{"compound": "reaction Al(CH3)2Cl* + TaF5* → Al(CH3)2ClF* + TaF4* on the Al-terminated Al3Ta(110) surface", "method": "harmonic transition-state theory on RPBE//rev-vdW-DF2", "remark": "further bonds break past the saddle", "log10 of the forward rate constant in site⁻¹ s⁻¹ at 200 °C and unit coverages": 8.9, "log10 of the forward rate constant in site⁻¹ s⁻¹ at 300 °C and unit coverages": 9.6, "log10 of the forward rate constant in site⁻¹ s⁻¹ at 400 °C and unit coverages": 10.0, "log10 of the reverse rate constant in s⁻¹ at 300 °C, per site at unit coverages": 1.3}
{"compound": "dissociation of adsorbed CH3CH(CH3)NH into CH3CH(CH3)N* and H* on Si-terminated NiSi2(111)", "method": "harmonic transition-state theory on r2SCAN+rVV10//rev-vdW-DF2", "remark": "the same calculation in rev-vdW-DF2 missed its lab check on barriers", "log10 of the forward rate coefficient in s⁻¹ at 200 °C": -5.2, "log10 of the forward rate coefficient in s⁻¹ at 300 °C": -2.1, "log10 of the forward rate coefficient in s⁻¹ at 400 °C": 0.1, "log10 of the reverse rate constant in s⁻¹ at 300 °C, per site at unit coverages": 7.9}
{"compound": "Al(CH3CH(CH2)CH3)(CH3)* → Al(CH3)* + CH3CH(CH2)CH3* on the Al-terminated Al3Ti(110) surface", "method": "harmonic transition-state theory on RPBE//rev-vdW-DF2", "remark": "no saddle, as the path falls straight to the products", "log10 of the forward rate coefficient in s⁻¹ at 200 °C": 11.5, "log10 of the forward rate coefficient in s⁻¹ at 300 °C": 11.7, "log10 of the forward rate coefficient in s⁻¹ at 400 °C": 11.9, "log10 of the reverse rate constant in s⁻¹ at 300 °C, per site at unit coverages": 10.1}
{"compound": "reaction Ir(MeCp)(chd)* + O* → Ir(chd)* + cyclo[C(CH3)(O)CHCHCHCH]* on Ir(211)", "system": "chd: 1,3-cyclohexadiene", "method": "harmonic transition-state theory on rev-vdW-DF2", "remark": "this method missed its lab check on barriers; the saddle is only one stage's, and another may be higher; a much lower path may exist; DFT didn't follow the whole path", "log10 of the forward rate constant in site⁻¹ s⁻¹ at 200 °C and unit coverages": -28.1, "log10 of the forward rate constant in site⁻¹ s⁻¹ at 300 °C and unit coverages": -20.8, "log10 of the forward rate constant in site⁻¹ s⁻¹ at 400 °C and unit coverages": -15.6, "log10 of the reverse rate constant in s⁻¹ at 300 °C, per site at unit coverages": -24.1}
{"compound": "*CH2 + *O → *CH + *OH on Mo(110)", "method": "harmonic transition-state theory on r2SCAN+rVV10//rev-vdW-DF2", "remark": "the same calculation in rev-vdW-DF2 missed its lab check on barriers", "log10 of the forward rate constant in site⁻¹ s⁻¹ at 200 °C and unit coverages": 0.6, "log10 of the forward rate constant in site⁻¹ s⁻¹ at 300 °C and unit coverages": 2.7, "log10 of the forward rate constant in site⁻¹ s⁻¹ at 400 °C and unit coverages": 4.1, "log10 of the reverse rate constant in s⁻¹ at 300 °C, per site at unit coverages": 6.4}
{"compound": "c-[CCCCH(O)CH]* → CCHCH(O)CC* on Ru(10-15)", "method": "harmonic transition-state theory on r2SCAN+rVV10//rev-vdW-DF2", "remark": "the same calculation in rev-vdW-DF2 missed its lab check on barriers", "log10 of the forward rate coefficient in s⁻¹ at 200 °C": 5.7, "log10 of the forward rate coefficient in s⁻¹ at 300 °C": 7.0, "log10 of the forward rate coefficient in s⁻¹ at 400 °C": 7.9, "log10(k_rev/s⁻¹) at 300 °C": 0.1}
{"compound": "the reaction CO* → C* + O* on N-terminated ε-TaN(10-11)", "method": "harmonic transition-state theory on rev-vdW-DF2", "remark": "this method missed its lab check on barriers", "log10 of the forward rate coefficient in s⁻¹ at 200 °C": 5.7, "log10 of the forward rate coefficient in s⁻¹ at 300 °C": 7.0, "log10 of the forward rate coefficient in s⁻¹ at 400 °C": 7.9, "log10 of the reverse rate constant in s⁻¹ at 300 °C, per site at unit coverages": -4.8, "base-10 logarithm of the reactive sticking coefficient at 300 °C": 0.0}
{"compound": "loss of one H atom from adsorbed HCOOH to the Cu(111) surface, leaving HCOO* and H*", "method": "harmonic transition-state theory on rev-vdW-DF2", "remark": "this method missed its lab check on barriers", "log10 of the forward rate coefficient in s⁻¹ at 200 °C": 8.1, "log10 of the forward rate coefficient in s⁻¹ at 300 °C": 9.0, "log10 of the forward rate coefficient in s⁻¹ at 400 °C": 9.6, "log10 of the reverse rate constant in s⁻¹ at 300 °C, per site at unit coverages": 5.7, "base-10 logarithm of the reactive sticking coefficient at 300 °C": -3.5}